Computed values

formula  functional  d(Rh–C) at the transition state for the bond being cleaved [Å]  absolute value of the transition-state imaginary frequency, frozen slab [cm⁻¹]  net Bader charge of the adsorbate at the transition state [e]  zero-point vibrational energy correction to the forward reaction barrier [eV]
reaction RhCp(CO)2* → RhCp(CO)* + CO* on Rh(100)  rev-vdW-DF2  2.53  198  -0.64  -0.02